Formula; Space group; Case; Functional; Lattice parameter a [Å]; Unit-cell edge length b [Å]; c-axis lattice parameter [Å]; ⟨d⟩ from the doped site to its 4 NNs [Å]; Relative variation of the volume per atom [%]
In₃Al₅PAs₇; Cm; Si on the Al site (site 2 of 5), 1 out of 15; r²SCAN; 7.128; 4.112; 26.97; 2.447; 0.229